Simulation summary

With WC, we obtain for GaAlNAs [No. 156] (at the lattice parameters of GaAlNP) a density of states within about 0.2 eV of the Fermi level of 0.080 states/eV per atom.
With PBE, we obtain for Ta2O5 [No. 139] a theoretical band gap of 1.69 eV. When Ta2O5 (phase not stated) is measured, the band gap is 4.2 eV (300 K).
With r2SCAN+rVV10, we obtain for Cr2OSeI2 [Pmm2] (on the lattice of Cr2OSI2) a largest spin moment on one atom of 3.171 μB.
With vdW-DF, we obtain for ZrSnS4 [P2/m] (remark: without LO-TO splitting) a top optical phonon of 310 cm⁻¹.
Calculations on ordered MoS0.25Se1.75 [No. 6] (biaxially strained by +1.5% in the (001) plane) with GFN1-xTB (tight binding) (remark: doubtful: it relaxed to a cell whose proportions differ from the given one's by over 8%) yield a hole mass (harmonic mean over directions) of 1.234 m_e, an energy relative to the unstrained cell of 4.366 meV/atom and a mean in-plane stress, positive in tension of 2.266 GPa.
With TPSS, we obtain for Au2In [P63/mmc] a density of states within about 0.2 eV of the Fermi level of 0.255 states/eV per atom.
With PBE+D3(BJ), we obtain for TiSSe [No. 156] (at the lattice parameters of HfSSe) a bulk modulus of 14 GPa.
Calculations on MnP-type FeP [No. 62] (biaxially strained by +1% in the (010) plane) with SevenNet-l3i5 (machine-learned potential) yield an energy relative to the unstrained cell of 1.492 meV/atom and a mean in-plane stress, positive in tension of 2.199 GPa.
Calculations on Ga3PSb2 [No. 44] (biaxially strained by -3.6% in the (010) plane) with MACE-MPA-0 (machine-learned potential) yield a lowest optical phonon at the zone centre (negative if imaginary) of 56.90 cm⁻¹.
With rev-vdW-DF2, we obtain for SbBN2 [P-62m] an energy of formation of 0.34 eV per atom.
Calculations on ordered Mg0.25Cd0.25Zn0.5O [No. 99] with LDA yield a mean electron mass of 0.21 electron masses.
With PET-OMat-S (machine-learned potential), we obtain for LiAg2BN2 [No. 139] a lowest optical phonon at the zone centre (negative if imaginary) of -189.0 cm⁻¹.